With r2SCAN+U, we obtain for Mg10Mn3O16 (space group C2/m) a net spin moment of 0.00 μ_B/atom. With r²SCAN, we obtain for Ba2Ta5O9 (space group P4/mmm) a net spin moment of 0.00 μ_B/atom.